* magnesium heptaboride (011) covered by gold(111), lattice match 3: r2SCAN+rVV10 shortest interatomic distance across the interface 2.17 Å, interfacial dipole 0.0150 eV
* aluminum fluoride (01-12) covered by zirconium(10-10): r2SCAN+rVV10 shortest interatomic distance across the interface 2.12 Å, interfacial dipole -0.982 eV
* beryllium telluride (110) covered by yttrium hexaboride (111): r2SCAN+rVV10 shortest interatomic distance across the interface 2.02 Å, interfacial dipole -0.197 eV
* potassium fluoride (100) covered by sodium(100): r2SCAN+rVV10 shortest interatomic distance across the interface 2.38 Å, interfacial dipole 2.26 eV
* scandium fluoride (100) covered by aluminum(100): r2SCAN+rVV10 shortest interatomic distance across the interface 1.78 Å, interfacial dipole -0.275 eV
* Im-3m Nb(110) on P41212 TeO2(101), fit 2: r2SCAN+rVV10 shortest interatomic distance across the interface 1.94 Å, interfacial dipole 0.220 eV
* rhombohedral indium monoselenide (0001) covered by silver(100): r2SCAN+rVV10 shortest interatomic distance across the interface 2.80 Å, interfacial dipole 0.00441 eV
* scandium disilicate (010) covered by silver(100), lattice match 4: r2SCAN+rVV10 shortest interatomic distance across the interface 2.42 Å, interfacial dipole 0.897 eV
* RbTbSe2(10-14) covered by aluminum(100), lattice match 2: r2SCAN+rVV10 shortest interatomic distance across the interface 2.60 Å, interfacial dipole 1.17 eV
* AgCd2GaS4(100) covered by palladium(111): r2SCAN+rVV10 shortest interatomic distance across the interface 2.32 Å, interfacial dipole 0.536 eV
* strontium orthotitanate (001) covered by copper(100): r2SCAN+rVV10 shortest interatomic distance across the interface 1.99 Å, interfacial dipole 2.51 eV
* manganese sulfide (100) covered by Ti2AlN(0001): r2SCAN+rVV10 shortest interatomic distance across the interface 2.47 Å, interfacial dipole 1.64 eV
* rhombohedral germanium telluride (11-20) covered by Nb3Si2(110): r2SCAN+rVV10 shortest interatomic distance across the interface 2.46 Å, interfacial dipole -0.0182 eV
* actinium oxybromide (001) covered by protactinium(101): r2SCAN+rVV10 shortest interatomic distance across the interface 3.16 Å, interfacial dipole 0.409 eV
* Ba3W2O9(01-12) covered by gold(110): r2SCAN+rVV10 shortest interatomic distance across the interface 2.22 Å, interfacial dipole 0.837 eV
* I-42m Cu2CdGeSe4(001) on C2/m BiS2(10-1): r2SCAN+rVV10 shortest interatomic distance across the interface 2.20 Å